Simulation summary

[r2SCAN] rhombohedral CaYSi₂Te₆ (R3): magnetic moment = 0.00 μB/atom
[r2SCAN+rVV10] triclinic Rh₄SnBi₄Sb₃ (P1): magnetic moment = 0.00 μB/atom
[r2SCAN] orthorhombic Co₅Ni₃Pt₇ (Cmmm): magnetic moment = 1.06 μB/atom
[HSE06] orthorhombic MgCd₂BeS₄ (C222₁): magnetic moment = 0.00 μB/atom